| crystal | symmetry | method | shear modulus [GPa] | Young's modulus [GPa] |
|---|---|---|---|---|
| BaSbO3 | Fm-3m | DFT (r2SCAN) | 68 | 175 |